Simulation summary

CoTiO3 [R3c, no. 161] was studied in r²SCAN, where its average surface energy of the equilibrium crystal shape equals 1.36 J m-2 and its equilibrium morphology flatness equals 1.
Within PBEsol, W2Mo3Si3 [Ibam] is found to have an average surface energy of the equilibrium crystal shape of 2.67 J m-2, a surface area fraction of the dominant form on the equilibrium crystal shape of 15 %, an equilibrium morphology flatness of 1.03, an elongation of the crystal's equilibrium form of 1.04, an ECS sphericity of 0.97 and a 5 nm particle formation energy of -0.080 eV/atom.
CaPtSb [F-43m] was studied in r²SCAN+rVV10, where its average surface energy of the equilibrium crystal shape equals 0.853 J m-2, its equilibrium morphology flatness equals 1, its elongation of the crystal's equilibrium form equals 1, its ECS sphericity equals 0.93 and its 5 nm particle formation energy equals -0.772 eV/atom.
Ba2PaP3 [C2/m] (face: (0 0 1)) was studied in r²SCAN, where its average surface energy of the equilibrium crystal shape equals 0.51 J m-2, its surface area fraction of the dominant form on the equilibrium crystal shape equals 66 %, its equilibrium morphology flatness equals 1.02, its elongation of the crystal's equilibrium form equals 1.03, its ECS sphericity equals 0.81 and its 5 nm particle formation energy equals -1.235 eV/atom.
Within r²SCAN+rVV10, Zr3Tc2In [P-3m1] is found to have an average surface energy of the equilibrium crystal shape of 2.21 J m-2, a surface area fraction of the dominant form on the equilibrium crystal shape of 23 %, an equilibrium morphology flatness of 1.017, an elongation of the crystal's equilibrium form of 1, an ECS sphericity of 0.97 and a 5 nm particle formation energy of -0.092 eV/atom.
Y5P4S [I4/mmm, no. 139] was studied in r²SCAN+rVV10, where its average surface energy of the equilibrium crystal shape equals 0.96 J m-2, its equilibrium morphology flatness equals 1, its elongation of the crystal's equilibrium form equals 1.07, its ECS sphericity equals 0.81 and its 5 nm particle formation energy equals -1.815 eV/atom.
Within r²SCAN+rVV10, K4HfTe4 [P4_2/nmc, no. 137] (face: (0 0 1)) is found to have an average surface energy of the equilibrium crystal shape of 0.22 J m-2, a surface area fraction of the dominant form on the equilibrium crystal shape of 72 %, an equilibrium morphology flatness of 1, an elongation of the crystal's equilibrium form of 1.91, an ECS sphericity of 0.83 and a 5 nm particle formation energy of -1.118 eV/atom.
V5B6 [Cmmm, no. 65] was studied in PBEsol, where its average surface energy of the equilibrium crystal shape equals 3.716 J m-2, its equilibrium morphology flatness equals 1.02, its elongation of the crystal's equilibrium form equals 1.06, its ECS sphericity equals 0.93 and its 5 nm particle formation energy equals -0.636 eV/atom.